First-principles data

Formula; Symmetry; Case; Theory; Remark; Result
triclinic Sb2SnTe4Se; P1; -; MS-B86bl; -; electron effective mass 0.56 m0
tetragonal HfTiFe2Ir2Ga2; P-4m2; -; PBEsol; -; calculated bandgap energy 0.00 eV
monoclinic In2AlAs2Sb; Cm; (0 1 0) slab, 10.8 Å thick film; HSE06; -; "average nearest-neighbor distance ⟨dNN⟩ 2.551 Å; film thickness (nucleus to nucleus) 9.489 Å; shortest interatomic distance 2.418 Å"
orthorhombic Sc2BiSbO8; Cmmm; (0 1 0) slab, 10.4 Å thick film; HSE06; -; E_surf 0.68 J/m²
trigonal SnGe10Si; P3m1; -; HSE06; -; calculated energy of the lowest unoccupied state relative to the highest occupied state 0.109 eV
monoclinic Pd5Se; C2/m; (1 0 0) slab, 7.7 Å thick film; PBEsol; -; mean density of states in a window of roughly ±0.2 eV centred on EF 0.892 states/eV per atom
orthorhombic Al10Ge2O19; Cmc21; P replacing O (site 15 of 15), site fraction 1/38; RS-DDH; -; "calculated widest gap in the density of states around EF 3.300 eV; calculated energy of the lowest unoccupied state relative to the highest occupied state 3.300 eV; M_tot per cell 1 μ_B; largest on-site spin moment 0.408 μ_B"
Ruddlesden–Popper Ca3Mn2O7; Cmc21; F replacing O (site 3 of 4), site fraction 1/28; r²SCAN; not the ground state; "M_tot per cell 25 μ_B; largest on-site spin moment 2.768 μ_B"
monoclinic K2I3Br; C2/m; -; MACE-MPA-0 (machine-learned potential); -; ΔHf -1.16 eV/atom
orthorhombic MgHg2S3; Imm2; -; HISS; -; calculated min. direct gap 1.924 eV
CaAg6In6; C2/m; -; r²SCAN; -; mean density of states in a window of roughly ±0.4 eV centred on EF 0.319 states/eV per atom
rhombohedral Y7FeI12; R-3; -; BEEF-vdW; -; largest on-site spin moment 0.242 μ_B
orthorhombic In5PAs4; Imm2; (1 0 0) slab, 4.3 Å thick film; PBEsol; -; ionization potential (IP) 5.15 eV
orthorhombic Co3PdNi; Cmcm; -; HSE06; -; calculated bandgap energy 0.00 eV
tetragonal Ca5Ga; P4/mmm; (1 1 0) slab, 10.6 Å thick film; HSE06; -; calculated bandgap energy 0.00 eV
trigonal TaMoCN; P-3m1; P replacing C, site fraction 1/8; r2SCAN-L; doubtful: it includes the strain energy of another functional's geometry; substitutional energy 0.30 eV